We ran DFT-r2SCAN on PbGa3Zn6Sr3Ge2 in Fmm2 and found that its density of states within about 0.4 eV of the Fermi level is 0.243 states/eV per atom.
We ran MACE-MPA-0 (machine-learned potential) on Cu2CdSnSeTe3 in Aem2 and found that its transverse speed of sound in a polycrystal is 1.638 km/s and its elastic Debye temperature is 176.7 K.
We ran rigid-ion Morse (force field) on SrMg2Ti2O7 in P1 (remark: doubtful) and found that its energy relative to the Imm2 order is 69.98 meV/atom.
When Tl3AgNa2S6 in C2/m (+2.25% (001) biaxial strain) is calculated with DFT-PBEsol, the energy relative to the unstrained cell is 6.141 meV/atom and the mean in-plane stress, positive in tension is 1.995 GPa.
We ran DFT-PBEsol on ScSe2 in C2/m and found that its volume is 23.2 Å³ per atom.
We ran DFT-HSE06 on μ-Ni6Ta7 and found that its formation energy is -0.20 eV per atom.
When CsNaPdSi2 in P-6m2 is calculated with SevenNet-0 (machine-learned potential), the formation energy is 0.16 eV per atom.
When AgAlSnSe4 in I-4 is calculated with DFT-PBEsol, the formation energy is -0.46 eV per atom.
We ran HISS on SnZr3N in Cmcm (lattice parameters set to Ti3SnN values) and found that its density of states within about 0.2 eV of the Fermi level is 0.360 states/eV per atom.
We ran DFT-r2SCAN on SnCdPb3Te5 in R3m (+1.6% (0001) biaxial strain) and found that its mean electron effective mass is 0.13 electron masses.
When Co2MnTi in P4/mmm is calculated with DFT-r2SCAN (remark: doubtful), the density of states within about 0.2 eV of the Fermi level is 0.239 states/eV per atom, the mean Fermi velocity is 4.506 10⁵ m/s, the spin polarisation near the Fermi level is 65.14 % and the largest spin moment on one atom is 3.322 μB.
When YP in Fm-3m is calculated with DFT (LDA) (remark: without LO-TO splitting), the highest zone-center phonon frequency is 264 cm⁻¹.
When B5PN2Sb2 in Imm2 is calculated with DFT-r2SCAN, the density is 5.131 g/cm³, the mean distance to the nearest neighbour is 1.890 Å, the lattice constant a is 3.173 Å, the lattice constant b is 3.184 Å, the lattice constant c is 22.84 Å and the mean distance from the N site to its 4 nearest neighbours is 1.790 Å.
When In7PBi4Sb2 in R3m is calculated with DFT-HSE06, the formation energy is -0.11 eV per atom.
We ran RPA@r2SCAN on CaSr2BN3 in P4/mmm and found that its formation energy is -1.07 eV per atom.
We ran DFT-HSE06 on SnHf2Mg2O8 in C2/m and found that its density is 6.627 g/cm³, its mean distance to the nearest neighbour is 2.035 Å, its lattice constant a is 9.982 Å, its lattice constant b is 6.197 Å, its lattice constant c is 5.361 Å and its β of the conventional cell is 99.70 °.
When UK2O4 in Cmmm is calculated with DFT-r2SCAN, the static dielectric constant is 7.0.
We ran WC on LiK2As in Cmcm and found that its mean electron effective mass is 0.15 electron masses.
When HfFeCd4 in F-43m is calculated with DFT-PBEsol (remark: not the ground state; doubtful), the largest spin moment on one atom is 2.591 μB.
When HfSbTe4 in C2/m (C2/m order with 67% unlike pairs) is calculated with rev-vdW-DF2, the density of states within about 0.4 eV of the Fermi level is 0.453 states/eV per atom.
We ran DFT-r2SCAN on monoclinic WNiO4 (at 8 GPa) and found that its net magnetic moment is 0.33 μB per atom.
When SnPb3SSe3 in I4mm is calculated with MACE-MPA-0 (machine-learned potential) (remark: without LO-TO splitting), the highest zone-center phonon frequency is 186 cm⁻¹.
When OsCrNb4B4 in P4/m is calculated with DFT-HSE06, the elastic constant C33 is 470.5 GPa, the elastic constant C44 is 245.7 GPa, the Poisson's ratio (Hill average) is 0.222, the longitudinal speed of sound in a polycrystal is 7.774 km/s, the transverse speed of sound in a polycrystal is 4.649 km/s and the elastic Debye temperature is 678.9 K.
We ran DFT-HSE06 on NiMnSb2 in P-3m1 (remark: not the ground state) and found that its transverse speed of sound in a polycrystal is 2.217 km/s and its elastic Debye temperature is 270.0 K.